Simulation summary

K2Li8TaNbO10 [P1], +1.6% biaxial strain in the (010) plane, other dimensions held | optB86b-vdW (remark: doubtful) | CBM effective mass: 5.14 mₑ
hexagonal B4N3P [#187] | DFT-HSE06 | calculated minimum direct energy gap: 0.380 eV
cubic Co7Ti4Si6 [#229] | MACE-MPA-0 (machine-learned potential) | Hill shear modulus: 115.0 GPa | modulus of elasticity (Hill average): 284.4 GPa | stiffness matrix element C11: 311.7 GPa | stiffness matrix element C12: 114.0 GPa | stiffness matrix element C44: 127.3 GPa | Poisson's ratio (Voigt–Reuss–Hill average): 0.236
orthorhombic Ru2NF2Cl [#47] | DFT-PBEsol | DOS within ~0.2 eV of EF: 0.530 states/eV per atom
Heusler VCo2Si | DFT-PBE | DOS within ~0.2 eV of EF: 0.879 states/eV per atom | average electron speed at the Fermi level: 1.977 10⁵ m/s | spin polarization near EF: 56.84 % | maximum site-projected spin moment: 1.058 μ_B
trigonal NbRuN2 [#156] | MACE-MPA-0 (machine-learned potential) | V/N: 12.4 Å^3/atom
Ga2AlPAs2 [Imm2], +2.4% uniaxial strain along [001], other dimensions held | DFT (LDA) | total energy per atom referenced to zero strain: 4.634 meV atom⁻¹ | uniaxial normal stress (compression negative): 2.857 GPa
orthorhombic MgSnCdO3 [#25] | DFT-PBEsol | harmonic mean of the directional hole effective masses: 1.392 mₑ